At the HSE06 level, RbMnAs (space group P4/nmm, No. 129) shows a calculated direct gap E_g^dir of 1.71 eV.
At the r²SCAN level, MoMnP (space group Pnma, No. 62) shows a mean atomic volume of 12.7 Å^3/atom.